Computed values

| formula | space group | system | method | remark | result |
|---|---|---|---|---|---|
| *CH3CH2CH2CH → *CH3CH2CH2C + *H on CoSi2(111) (Si-terminated) | - | - | harmonic transition-state theory on RPBE//rev-vdW-DF2 | - | log10 of the forward rate constant in s⁻¹ (200 °C) 0.0; log10 of the forward rate constant in s⁻¹ (300 °C) 2.3; log10 of the forward rate constant in s⁻¹ (400 °C) 4.0; log10 of the backward rate constant in s⁻¹ (300 °C, per site at unit coverages) 6.9 |
| RuSi | Pm-3m, No. 221 | random substitution of silicon by ruthenium, concentration 12% on the silicon sublattice, 6.1 per 100 sites overall | DFT-PBEsol | - | root-mean-square displacement of the atoms from their lattice sites 0.18 Å; largest principal strain against the perfect crystal at equal volume (in any cell, uncertain by up to 2 points) 2.5 % |
| IrP2 | P2_1/c, No. 14 | - | RPBE//rev-vdW-DF2 | not checked against measurements | formation energy (from solid Ir and black phosphorus) -0.73 eV per atom |
| conversion of adsorbed CH2C(O)CHC(CH2)O and adsorbed oxygen into adsorbed CH2C(O)CHC(CH)O and adsorbed OH on Ru(10-11) | - | - | harmonic transition-state theory on r2SCAN+rVV10//rev-vdW-DF2 | the same calculation in rev-vdW-DF2 missed its lab check on barriers | log10 of the forward rate constant in s⁻¹ (200 °C, per site at unit coverages) -5.4; log10 of the forward rate constant in s⁻¹ (300 °C, per site at unit coverages) -2.1; log10 of the forward rate constant in s⁻¹ (400 °C, per site at unit coverages) 0.1; log10 of the backward rate constant in s⁻¹ (300 °C, per site at unit coverages) 2.9 |
| gaseous BEt2Cl | - | name: chlorodiethylborane | ωB97M-V//ωB97X-D3(BJ) | the ion is at best metastable | root-mean-square radius of the extra electron's orbital in the relaxed anion 2.2 Å |
| excess Co atom in non-crystalline CaMgSi2O6 | - | defect charge 0, ensemble average over cells | r2SCAN+rVV10 on r2SCAN geometries | not checked against measurements; a learned potential made the glass; charge or spin leaves the guest in some cells | barrier to migrate 10 Å from its lowest site 2.09 eV |
| aqueous cleavage of the Si-O bond of Si-OH at a corner of the cube Si8O12, whose other corners bear H (a cluster model of SiO2) by HF with H3O⁺ | - | 3 extra explicit H2O, [preassociated etchant] = 1 M, associative mechanism | ωB97M-V/C-PCM//B3LYP-D4 | this method missed its lab check; in ωB97M-V/SMD it lies below a neighboring minimum, so is no barrier from that side | Gibbs energy of the second transition state relative to the separated reactants (H transfer, 25 °C) 49.4 kJ/mol |
| SrTiO3 perovskite | - | (001) film clamped to the lattice of SrNbO3, space group Ima2, pseudocubic axes a ≤ b | DFT-PBEsol | the same calculation in PBEsol on the r2SCAN+rVV10 structure missed its lab check | optical permittivity along a 5.43; optical permittivity along b 5.43; optical permittivity along c 5.90 |